First-principles data

NdSm2Ta3O12 (C2/c); r2SCAN, of the electrons alone, at long wavelengths; birefringence: 0.109; refractive index: 2.074
VO(AsO4) (P4/n); r2SCAN+rVV10; magnetic moment: 0.00 μB/atom